Simulation summary

Formula	Space group	System	Functional	Remark	Substitutional energy [eV]
ordered Mg0.75Hg0.25Te	P-43m	bromine atom occupying a tellurium lattice site (Br_Te), 1/16 substitution	DFT-LDA	doubtful: it includes the strain energy of another functional's geometry	-0.19